Calculations on a neutral missing S atom (site 1 of 5) in a sheet of In2Ga4SeS5 (36-atom cell, from the pure elements) with r2SCAN+D3(BJ)-ATM yield a formation energy of 3.63 eV. With DFT-PBE, we obtain for a neutral missing Si atom (site 2 of 3) in ordered Zr0.25Ti0.75Si0.75Ge0.25 in Pm (32-atom cell) a mean outward shift of the defect site's first shell of neighbours of -0.017 Å and a largest shift of a host atom of 0.142 Å.